r2SCAN+U and HSE06 predicts that the barium iron oxide Ba₃Fe₂O₆ in I4/mmm, tetragonal has an ωLO,max of 638 1/cm.